Compound, Space group, System, Functional, Remark, Result
zinc-blende gallium arsenide, -, "vanadium substituting for Ga, charge -1, spin 3/2, about C3v symmetry, nucleus: As with 3 Ga at 2.42 to 2.44 Å and 1 V at 2.51 Å, 2.51 Å from the atom with the most spin, mean of 3 alike", r²SCAN on HSE06 geometries, -, quadrupole coupling eQVzz/h of ⁷⁵As -95.6 MHz; net spin on the atom (in its Voronoi cell) -0.010 electrons
reaction Ni(Me-amd)2* + H* → Ni(Me-amd)* + HMe-amd* on Ni(111), -, "HMe-amd: N,N'-dimethylacetamidine, Me-amd: N,N'-dimethylacetamidinate", RPBE//rev-vdW-DF2, this method puts whole depositions too far uphill, reaction energy (each species adsorbed separately) -0.20 eV
TiAlN2, I41/amd, "V on Ti's site, an ordered alloy", PBEsol on r²SCAN geometries, not checked against measurements, solution energy (against bulk V and bulk Ti) 1.30 eV
non-polar orthorhombic (Pbcn) HfO2 with Si on 6.25% of the cation sites and Ce on 6.25% of the cation sites, -, "stress-free, one quasi-random Hf28Si2Ce2O64 cell", HSE06 on r²SCAN+rVV10 geometries, not checked against measurements, theoretical band gap (counting any defect levels) 3.9 eV
gaseous Te(NH2)(NHtBu), -, name: amido(tert-butylamido)tellurium, ωB97M-V//ωB97X-D3(BJ), -, Te 5p share of the orbital emptied by vertical ionization 93 %; root-mean-square radius of the orbital emptied by vertical ionization 1.7 Å
"m-HfO2(-111), bare before treatment, with S on O sites at 3.1 nm⁻²", -, "recoil ejection of HfS from the surface, one trajectory at a recoil energy of 17.27 eV, collective outward-normal kick to HfS including bridging ligands, 4 Hf-O, 1 Hf-S and 1 S-Hf surface bonds, Hf 1.48 Å below the highest atom, 1.31 nm² cell, 0 K, departing species defined as the kicked atoms and any ligands hanging on them, excluding any that split off", r²SCAN molecular dynamics, "may be off, as the trajectory didn't conserve energy well", force pulling the departing fragment back (at 14.43 fs) 5.54 eV/Å; force pulling the departing fragment back (at 29.12 fs) 5.23 eV/Å; force pulling the departing fragment back (at 42.4 fs) 4.75 eV/Å; force pulling the departing fragment back (at 60.1 fs) 4.79 eV/Å; force pulling the departing fragment back (at 80.83 fs) 4.49 eV/Å; force pulling the departing fragment back (at 107.83 fs) 4.27 eV/Å
Hf–N bond cleavage in Hf(OH)3-NHHf(OH)3 (a cluster model of an oxidized hafnium nitride surface) by HF2⁻ in aqueous solution, -, "extra explicit waters: 3, etchant: 1 M, path: new group binds to the metal first", ωB97M-V/SMD//B3LYP-D4, "this method missed its lab check; no saddle was found, so a constrained structure stands in for it; includes the metal's uptake of water; the metal may hold too few waters; forms with a further bridge, which can be much lower, were left out", "Gibbs energy of the third transition state relative to the separated reactants (Hf-N breaks, 25 °C) -182.9 kJ/mol"
polar Pca2₁ phase of HfO2 with 6.25 cat.% Sc and 3.12 cat.% W, -, "σ = 0, Hf29Sc2WO64 SQS (one configuration), homogeneous P reversal through P4_2/nmc", r²SCAN+rVV10, this method missed its lab check; real films switch at far lower fields, intrinsic coercive field from the path's steepest slope (forward) 16.8 MV/cm; intrinsic coercive field from the path's steepest slope (backward) 17.4 MV/cm
F-doped rutile GeO2 (P42/mnm) with 2.08% of the O sites substituted (1.5×10²¹ cm⁻³), -, "neutral dopants in a periodic supercell, undoped r2SCAN lattice parameters, without SOC", r2SCAN, the same calculation in HSE06 missed its lab check, theoretical change in the band gap on doping (between the host-like band edges) -0.061 eV
zircon-type hafnium silicate, -, point defect Ta_{Si}, HSE06, -, "distance from the Ta atom to its nearest neighbour, O (charge +1) 1.81 Å; displacement of the Ta atom from the lattice site (charge +1) 0.00 Å; distance from the Ta atom to its nearest neighbour, O (charge 0) 1.86 Å; displacement of the Ta atom from the lattice site (charge 0) 0.00 Å; distance from the Ta atom to its nearest neighbour, O (charge -3) 1.86 Å; displacement of the Ta atom from the lattice site (charge -3) 0.31 Å"
AbbA BccB → AbbA CaaC sliding of GaSe-type In2SSe (Se-In-In-S from the bottom) on GaSe-type In2SSe (S-In-In-Se from the bottom), -, "stacking notation starts at the bottom, capitals mark anions", r²SCAN+rVV10, not checked against measurements, lattice constant (fixed at the lone layer's) 3.930 Å; magnitude of the electrostatic potential step across a lone GaSe-type In2SSe layer on this lattice 0.173 V; change in the electrostatic potential step (vacuum above minus below) 12.6 mV; switchable 2D polarization (half the magnitude of the change in the vertical dipole per area) 0.056 pC/m; interlayer binding energy 14.91 meV/Å²; sliding barrier 16.67 meV per unit cell
"EtSH adsorbed on zinc-blende ZnS(110), with one H2S for each top Zn, a third of them split into SH and H", -, molecularly adsorbed at 0.82 per nm², r²SCAN+rVV10, "at best metastable, as a reacted form is lower in r2SCAN+rVV10", deformation energy of the surface 0.02 eV; deformation energy of the adsorbate 0.00 eV; interaction energy of the deformed adsorbate and surface -0.44 eV; nonlocal dispersion term of the adsorption energy -0.22 eV
Ge(100)(2×1) with two F atoms per dimer (one on each Ge), -, "etch step (*Ge)2(*GeF)GeF + HF(g) → (*Ge)2GeF2 + *GeHF (HF breaking the Ge-Ge dimer bond), cell area 1.28 nm²", r²SCAN+rVV10, -, zero-point correction to the activation barrier (from the adsorbed state) -0.04 eV; zero-point correction to the adsorption energy before reaction 0.06 eV
an extra Rh atom in amorphous Nb2O5, -, "charge +2, Fermi level at mid-gap, mean over cells' lowest sites", DD-PBE0 on r²SCAN geometries, not checked against measurements; a learned potential made the glass, solution energy (against a free Rh atom) -4.73 eV
corundum (aluminum oxide), -, "(Ge_{Al}–C_{O}) defect complex, net charge +1, spin quantum number 1, approx. C1 local symmetry", HSE06, such values missed their lab check; not corrected for spin contamination, zero-field splitting D (spin-spin part only) 21641 MHz; size of the zero-field splitting E (spin-spin part only) 209 MHz
rhombohedral antimony(III) telluride, -, "point defect Au_{i}, Δμi = 0 for all elements, relative to the elemental phases", rev-vdW-DF2 with HSE06 band edges, an unsure finite-size correction; a lower state may be missing; not checked against measurements, formation energy with Fermi level in mid gap 1.00 eV; most stable charge with Fermi level in mid gap 1 e